Calculated properties

Compound, System, Functional, Remark, Result
"molybdenum (110) (clean starting surface, added fluorine coverage 4.8 nm⁻²)", "recoil ejection of F from the surface, PKA: outermost F with 3 F–Mo bonds to the surface, direction: outward normal, cell: 0.84 nm², temperature: 0 K", r²SCAN+rVV10 on r²SCAN geometries, the same calculation in r2SCAN missed its lab check on differences between elements' cohesive energies, neutral F removal energy at frozen geometry 5.39 eV
"hydroxylated monoclinic HfO2(001), with 7.6 bridging OH per nm², then modified (added HCl: 5.7 per nm²)", "recoil ejection of Cl from the surface, kick along the outward normal to the Cl atom, which has no covalent bonds to the surface and is outermost, 1.06 nm² cell at 0 K", HSE06 on r²SCAN geometries, "not checked against measurements; it's an ion on the surface but leaves neutral, so this includes moving an electron", neutral Cl removal energy at frozen geometry 5.52 eV
Si(111) surface capped with one H per outermost atom and then modified by adding HCl at an areal density of 3.5 nm⁻², "recoil ejection of SiH3 from the surface, SiH3 with 1 Si-Si bond to the surface given a translational kick straight out along the normal, its Si starting 0.89 Å under the highest atom, in a 1.15 nm² cell at 0 K", r2SCAN, this method missed its lab check on differences between elements' cohesive energies, rigid separation energy of neutral SiH3 from the surface (no atoms relaxed) 3.02 eV
"initially bare Al(110), then modified (added F: 4.4 per nm²)", "recoil ejection of AlF2 from the surface, kick along the outward normal to the group AlF2 as a whole, which has 2 Al-F bonds to the surface and whose Al lies 1.43 Å below the highest atom, 0.90 nm² cell at 0 K", r²SCAN+rVV10 on r²SCAN geometries, the same calculation in r2SCAN missed its lab check on differences between elements' cohesive energies, rigid separation energy of neutral AlF2 from the surface (no atoms relaxed) 4.60 eV